Calculated properties

SiClI* on Si-terminated TiSi2(021) (C49 phase, cell with a < c < b); RPBE//rev-vdW-DF2 (remark: the same calculation in rev-vdW-DF2 missed its lab check); reaction energy of formation from gaseous HCl, SiH4, HI and H2 -1.56 eV
dried amorphous SiO2, with strained, exposed Si and 1.4 free OH per nm², S atom (bonded to H and C, and to Si of the surface) of intact adsorbed MeSH, coverage 0.69 per nm²; HSE06 ΔSCF on r2SCAN+rVV10 geometries (remark: its lab check passed, but had no case like this; one small patch, and a learned potential made the glass; the surface is metastable, as it has a lower form); EB(S 2p3/2) (adsorbate-free surface E_vac = 0, calibrated to one experimental line) 171.24 eV
Al(Me-amd)I2* on mixed Al/Co-terminated CoAl(110), Me-amd: N,N'-dimethylacetamidinate; detailed balance with unit sticking on optB88-vdW//rev-vdW-DF2 (remark: the same calculation in rev-vdW-DF2 missed its lab check on binding energies; an adsorbate has partly split); log10 k_des(200 °C) in s⁻¹ -16.7; log10 k_des(300 °C) in s⁻¹ -10.6; log10 k_des(400 °C) in s⁻¹ -6.4
reaction H2O* + O* → 2 OH* on Mo/N-terminated β-Mo2N(001); harmonic transition-state theory on RPBE//rev-vdW-DF2 (remark: a lower minimum than the products' lies just after the saddle; no saddle, as the path falls straight to the products); log10 kb (s⁻¹ per site, unit coverages) at 300 °C 11.9
the second intermediate in the aqueous cleavage of the Si-N bond of Si(NH2)F2-NH2 (a cluster model of silicon nitride) by acid hydrolysis with H3O⁺, 3 further explicit waters, etchant at 1 mol/L, associative path; at this point: adduct; B3LYP-D4/C-PCM; Si(central)–N(leaving) bond length 1.964 angstrom; Si-O bond length (entering group) 1.672 angstrom; ∠(new ligand–central atom–leaving group) 86 deg
C5H12NO2S monocation in an aqueous medium, singlet, protonated at amine N and carboxyl O; ligand, in any protonation state: L-methioninate; B3LYP-D4/C-PCM with 12 explicit outer waters; average number of hydrogen bonds donated to outer-sphere water molecules 3; average number of hydrogen bonds accepted from outer-sphere water molecules 2
interstitial O in amorphous InGaZnO4 of low density (5.53 g/cm³), at a site where it rests at charge 0 as a peroxide ion, with O bonded to Zn at 1.89 Å, In at 2.10 Å, and O bonded to Ga at 1.88 Å, Zn at 2.13 Å; HSE06 (relaxed in HSE06) (remark: a learned potential made the glass; not checked against measurements, and a related check on crystals missed; one site in one model; includes a lasting rearrangement of the glass); (0/−) charge transition level below the CBM 0.55 eV; (−/2−) charge transition level below the CBM 1.22 eV; (0/2−) charge transition level above the VBM 1.60 eV; (0/−) charge transition level above the VBM 1.93 eV; (−/2−) charge transition level above the VBM 1.27 eV
Al(N(CH3)2)F2 adspecies on the Al-terminated (110) surface of Al3Ta; r2SCAN+rVV10//rev-vdW-DF2 (remark: the same calculation in rev-vdW-DF2 missed its lab check); binding energy to the surface (negative if bound) -3.03 eV; formation energy referenced to solid Al and gas-phase CH4, NH3, HF and H2 -3.82 eV